Calculated properties

Q: What does r²SCAN with HSE06 band edges give for Zr3Au on AlAs(001) (remark: this method failed its lab check)?
A: The Schottky barrier Φn is 0.60 eV and the Schottky barrier Φp is 1.40 eV.

Q: What does r²SCAN+rVV10 give for Pnma BaCl2(100) on P-4m2 Ga2AsP(100) [zincblende (110)]?
A: The work of separation is 0.41 J/m2, the minimum distance across the interface d_min is 2.34 Å and the potential step due to the interface dipole is -0.85 eV.

Q: What does r²SCAN+rVV10 give for R-3m Y2C(0001) on I-42d CuInTe2(103) (remark: this method failed a lab check: work of separation)?
A: The work of separation is 2.24 J/m2.

Q: What does r²SCAN+rVV10 with HSE06 band edges give for Pnma HfSi(001) on P-4m2 AlInAs2(100) [zincblende (110)] (remark: this method failed a lab check: a barrier's change between two metals on one substrate)?
A: The Schottky barrier Φn is 0.43 eV and the Schottky barrier Φp is 0.97 eV.

Q: What does r²SCAN+rVV10 give for ErSb(100) [Fm3̄m] grown on BaTiO₃(100) [Amm2] (remark: this method failed a lab check: work of separation)?
A: The work of separation is 1.10 J/m2.

Q: What does r²SCAN give for a film of Ni₃Si on Si(001), with Pt segregated at the interface?
A: The interfacial energy is 0.40 J/m2.

Q: What does r²SCAN give for platinum substitution for erbium at the Er₃Si₅(0001)/Si(111) interface (1.3×10¹⁴ per cm²) (remark: another sort of site lies lower; an idealized interface; this method failed its lab check)?
A: The energy to transfer the dopant from the Er₃Si₅ interior to the interface is 0.12 eV and the change in electron barrier height upon doping is 0.16 eV.

Task: estimate the r²SCAN+rVV10 with HSE06 band edges result for R3m BaTiO3(11-20) on I41/a BaAu2O4(110).
Answer: valence band lineup (BaTiO₃ measured from BaAu₂O₄) -0.06 eV and conduction band lineup (BaTiO₃ measured from BaAu₂O₄) 0.61 eV

Task: estimate the HSE06 + SOC result for a Ga₀.₅₆₂₅In₀.₄₃₇₅As/In₀.₅₆₂₅Ga₀.₄₃₇₅As₀.₁₂₅P₀.₈₇₅ heterostructure on InP(001).
Answer: conduction band lineup (In0.5625Ga0.4375As0.125P0.875 measured from Ga0.5625In0.4375As) 0.414 eV, valence band lineup (Ga0.5625In0.4375As measured from In0.5625Ga0.4375As0.125P0.875) 0.228 eV, calculated bandgap of Ga0.5625In0.4375As 0.627 eV and calculated bandgap of In₀.₅₆₂₅Ga₀.₄₃₇₅As₀.₁₂₅P₀.₈₇₅ 1.270 eV

Task: estimate the r²SCAN+rVV10 result for Ru(0001) deposited on ReB₂(112̄0).
Answer: work of separation 5.51 J/m2, W_adh (upper limit 2 × metal surface energy) 5.51 J/m2, wetting angle 46 ° and separation between the metal and substrate slabs 1.82 Å

Q: What does r²SCAN+rVV10 with HSE06 band edges give for a BeO(101̄0) [P6₃mc]/BaMg₂P₂(101̄1) [P3̄m1] heterostructure?
A: The valence band lineup (BeO measured from BaMg₂P₂) is -4.25 eV and the conduction band lineup (BeO measured from BaMg₂P₂) is 3.58 eV.

Task: estimate the r²SCAN+rVV10 result for Si₃Ge(112) [P4̄m2] [diamond structure (110)] grown on BaS(100) [Fm3̄m].
Answer: work of separation 0.57 J/m2, minimum distance across the interface d_min 2.23 Å and potential step due to the interface dipole 2.49 eV

Task: estimate the HSE06 with r²SCAN's spin-orbit shift result for a GaSe/GaS van der Waals heterostructure.
Answer: calculated bandgap of GaS 3.297 eV and calculated bandgap of GaSe 2.983 eV

Task: estimate the r²SCAN result for crystalline MoTiN2 on amorphous Al2O3 with 7 O/nm² between them (remark: a learned potential made the glass).
Answer: workfunction of the detached gate metal 5.631 eV

Task: estimate the r²SCAN+rVV10 result for LaZn₅(101̄0) [P6/mmm] grown on Cu₂CdSnS₄(001) [I4̄2m].
Answer: minimum distance across the interface d_min 2.39 Å and potential step due to the interface dipole -1.73 eV

Task: estimate the r²SCAN+rVV10 with HSE06 band edges result for Os(0001) deposited on Al₂SiO₅(101).
Answer: Schottky barrier Φn 3.01 eV